Simulation summary

Formula; Case; Theory; Remark; (1-/1+) transition level below the conduction band [eV]
substitutional chlorine impurity (Cl_O) in low-density (4.75 g cm⁻³) amorphous InGaZnO4; mean of the values at the individual sites; DD-PBE0; "a learned potential made the glass; not checked against measurements; some of its traps are shallow in r2SCAN, and may ionise in a larger cell"; 0.51